DFT results

Crystal; Space group; Functional; Bulk modulus K [GPa]; experiment
KF; Fm-3m; rVV10; 37; bulk modulus = 30.2 GPa (NaCl structure)
chalcopyrite AgGaSe2; I-42d; optB88-vdW; 53; bulk modulus = 54.8 GPa (chalcopyrite)
wulfenite (lead(II) molybdate); -; LDA; 83; bulk modulus = 70.71 GPa (298 K, adiabatic, Hill average from single-crystal elastic constants, ultrasonic pulse)
thenardite-type cadmium orthosilicate; -; HSEsol, Reuss's bound, as under hydrostatic pressure; 128; bulk modulus = 119.5 GPa (thenardite structure, high-pressure structure refinement)